First-principles data

Crystal  Symmetry  System  Theory  Result
Mg7In  P-6m2  Sn substituting for Mg (site 2 of 3), 1.59% Sn  PBEsol+D3(BJ)  electronic DOS in a window of about ±0.4 eV centered on the Fermi energy 0.428 states/eV per atom
tetragonal In8As7Sb  #121  -  HSE06  calculated largest eigenvalue gap in the neighborhood of the Fermi level 0.288 eV; calculated gap between the highest occupied and lowest unoccupied levels 0.288 eV